Within harmonic transition-state theory on optB88-vdW//rev-vdW-DF2, the reaction Mo((CH3)3CN)* → Mo* + (CH3)3CN* on Mo/N-terminated β-Mo2N(001) (remark: the same calculation in rev-vdW-DF2 missed its lab check on barriers; the barrier may be too low, as DFT didn't follow the whole path) is found to have a log10(k_rev/s⁻¹) at 300 °C, per site at unit coverages of 6.9. Within harmonic transition-state theory on r2SCAN+rVV10//rev-vdW-DF2, the reaction SiCl2SiCl3* → SiCl3* + SiCl2* on Si-terminated tetragonal MoSi2(112) precovered with 3.2 CH per nm² (slab cell with a surface area of 1.24 nm²) (remark: the same calculation in rev-vdW-DF2 missed its lab check on clean surfaces' barriers; the surface itself rearranges; the barrier may be too high, as the path starts above the reactants' lowest state) is found to have a log10(k_rev/s⁻¹) at 300 °C, per site at unit coverages of -2.5.